Simulation summary

At the rev-vdW-DF2 level, the surface reaction CCHCHCHO* + O* ⟶ CCHCCHO* + OH* on the Mo(321) slab (remark: this method missed its lab check) shows a barrier height from the separately adsorbed reactants of 1.71 eV.
At the optB88-vdW//rev-vdW-DF2 level, cyclo[C(CH₂CH₂)CHCHCHCH](ads) + O(ads) → cyclo[C(CHCH₂)CHCHCHCH](ads) + OH(ads) on Ru(101̄1) (remark: the same calculation in rev-vdW-DF2 missed its lab check; only an estimate, as no saddle converged) shows a barrier height from the separately adsorbed reactants of 1.16 eV.